Calculated properties

1. Mg₂Pd₉Zn (P-3m1, no. 164): PET-MAD-S 1.6 (machine-learned potential) average volume per atom 14.9 Å³ per atom
2. S₅Sn₃Te (Cm, no. 8), at the lattice parameters of W₃S₅Te: HSE06+D3(BJ) density of electronic states g(E) within roughly 0.2 eV on either side of the Fermi level 0.251 states/eV per atom
3. MoNb (Imma, no. 74): LDA density of electronic states g(E) within roughly 0.2 eV on either side of the Fermi level 0.576 states/eV per atom, Fermi-surface average of v_F 6.919 10⁵ m/s, modulus of rigidity (Hill average) 89.41 GPa, VRH Young's modulus 238.7 GPa, total energy with respect to the CsCl structure type 10.38 meV atom⁻¹, VRH Poisson's ratio 0.335
4. KLiMoO₄ (I-4, no. 82): PBEsol static ε_r 5.1
5. GaTi (Cmcm, no. 63): r2SCAN density of electronic states g(E) within roughly 0.2 eV on either side of the Fermi level 0.695 states/eV per atom, Fermi-surface average of v_F 4.086 10⁵ m/s, relative energy E_rel (reference: P4/mmm structure) 32.25 meV atom⁻¹
6. PbNb2O6 (C2/m), -3% biaxial strain in the (001) plane: PBEsol calculated energy gap 2.58 eV
7. AlCu (P6/mmm, no. 191), +1.2% uniaxial strain parallel to [1-100]: SevenNet-0 (machine-learned potential) total energy per atom referenced to zero strain 0.665 meV atom⁻¹, uniaxial tensile stress (negative in compression) 1.143 GPa
8. Se₃TeTiW (P3m1, no. 156): HSE06+D3(BJ) average volume per atom 20.5 Å³ per atom